compound; case; method; Bader charge of Zn (average) [e]; Bader charge of Cd (average) [e]; Bader charge of O (average) [e]
layered hexagonal (held flat) ZnO with Cd on 8.33% of the cation sites; clamped to the wurtzite phase's (0001) plane at +1% biaxial strain, one quasi-random Zn44Cd4O48 cell; r2SCAN+rVV10; 1.30; 1.23; -1.30